First-principles data

According to r2SCAN+SOC, TiNb2C2 (space group Immm) has a computed band gap of 0.00 eV. According to SOGGA11, Al₅Ti (space group Amm2, orthorhombic) has a computed band gap of 0.00 eV. According to HSE06, CCdZr₃ (space group Pm3̄m, cubic) has a computed band gap of 0.00 eV. According to HISS, N₄ScTi₃ (space group Pm3̄m, cubic) has a computed band gap of 0.00 eV. According to HSE06, CdPbSSe (space group P3m1, trigonal) has a computed band gap of 1.50 eV. At the rVV10 level, Se₅TeTi₂ (space group Pm, monoclinic) shows a computed band gap of 0.00 eV. According to HSE06, Ge₃O₈Ti (space group P4̄m2, tetragonal) has a computed band gap of 5.56 eV. In experiments on WS2 (P63/mmc), the band gap is 1.3 eV (single crystal, p-type). According to DD-PBE0, tungstenite (tungsten disulfide) (space group P6₃/mmc, hexagonal) ([112̄0], [0001] shear strain component = +2.25%) has a computed band gap of 1.55 eV. According to HISS, Mg₅S₄Te (space group I4̄m2, tetragonal) has a computed band gap of 2.89 eV. At the r2SCAN+rVV10 level, Fe₃Ga₂InNb₃Ni₃ (space group Imm2, orthorhombic) shows a computed band gap of 0.00 eV. At the HSE06 level, Rb2Cs2Zn4As3P (space group Cm) shows a computed band gap of 1.05 eV. According to PBEsol+DMFT, NbPtGa (space group F-43m) has a computed band gap of 0.53 eV. According to HSE03, Mo₃S₃Se₂Te (space group P3m1, trigonal) has a computed band gap of 0.00 eV. At the B3LYP level, HfSiC2 (space group Pmc21) shows a computed band gap of 1.37 eV. At the SG4 level, Cu₃Sn₄ (space group C2/m, monoclinic) shows a computed band gap of 0.00 eV. According to HSE06, GaGeO₃ (space group P3̄1m, trigonal) (lattice fixed to that of GaSiO₃) has a computed band gap of 5.19 eV.